DFT results

[B2GP-PLYP-D3(BJ)//ωB97X-D3(BJ)] gas-phase e⁻ + ScCl3(tetrahydrofuran) → ScCl2(tetrahydrofuran)⁺ + Cl + 2 e⁻, thf: tetrahydrofuran (remark: not checked against measurements): E_th (thermochemical, 0 K) = 11.09 eV
[HSE06 on r2SCAN geometries] non-crystalline In–Ga–Zn oxide with [In]:[Ga]:[Zn] = 3:2:1, In atom (bonded to 5 O; 3.61 Å from the defect) at an O vacancy (charge +2; the missing O was bonded to 1 In, 1 Ga and 2 Zn; nearest metals In at 2.2 Å, Zn at 2.3 Å, Ga at 2.5 Å, Zn at 2.6 Å and In at 3.6 Å) (remark: such values missed their lab check, which had only other elements; a learned potential made the glass; includes a lasting rearrangement of the glass): ¹¹⁵In quadrupolar coupling constant C_Q = -184 MHz
[r2SCAN-D4/SMD//B3LYP-D4] the aqueous cleavage of the Si-N bond of Si(SiH3)3-NHSiH3 (a cluster model of silicon-rich nitride) by HF2⁻, 3 further explicit waters, etchant at 1 mol/L, associative path (remark: this method missed its lab check; the change with temperature is unreliable; ωB97M-V's Si-N barriers are far below those from measured etch rates): log10 of the Eyring rate constant per bond (s⁻¹) at 80 °C and 1 M etchant = 4.7
[transition-state theory on rev-vdW-DF2//r2SCAN+rVV10] Ge(001) 2×1 surface without co-adsorbates, reaction SnH2* → SnH* + H* (decomposition of an adsorbed fragment; the group's H moves to a surface Ge atom that is bonded to its site) bridging neighbouring atoms of two dimers in one row (Ge and Ge), 2.56 nm² slab cell (remark: r2SCAN+rVV10 missed its lab check on barriers; a state with two lone dangling bonds may have a lower, spin-polarized form; the surface rearranged as it relaxed): log10 of the rate constant in s⁻¹ at 300 °C = 8.0, log10 of the rate constant in s⁻¹ at 400 °C = 8.7, log10 of the rate constant in s⁻¹ at 500 °C = 9.2
[r2SCAN] amorphous indium-gallium oxide (2:1 In:Ga), O atom (bonded to 2 In and 2 Ga; 3.39 Å from the defect) at an O vacancy holding one H (charge +1; as H on metal; the missing O was bonded to 2 In and 1 Ga; nearest metals Ga at 1.9 Å, In at 2.3 Å, In at 2.6 Å, In at 3.2 Å and In at 3.4 Å) (remark: such values missed their lab check; a learned potential made the glass): oxygen-17 quadrupolar coupling C_Q = 2.44 MHz, η (EFG) = 0.77
[RPBE//rev-vdW-DF2] decomposition of surface-bound HCOOH to surface-bound COOH and H on Ir(211) with 9.1 coadsorbed CO per nm², simulation cell of 1.09 nm² in the surface plane (remark: the reactant is unbound in this method, so this means little): intrinsic activation energy of the surface step, from the adsorbed reactant = 0.93 eV
[PBEsol at r2SCAN's lattice] α-calcium fluoride, defect pair of oxygen at the fluorine position and oxygen at the fluorine position (O_{F}–O_{F}), charge 0, D2h symmetry, local vibrational mode: the 2nd highest of 3: vibrational frequency in the harmonic approximation = 498 cm-1
[LC-ωPBE-D3(BJ)/SMD//B3LYP-D4] aqueous cleavage of the Si-O bond of Si(OH)3-OPO(OH)2 (a cluster model of phosphosilicate glass) by two HF, associative mechanism, 3 additional explicit waters, preformed etchant complex at 1 mol/L (remark: this method missed its lab check; the change with temperature is unreliable): log₁₀(k_TST/s⁻¹) per bond (80 °C, [preassociated etchant] = 1 M) = 7.0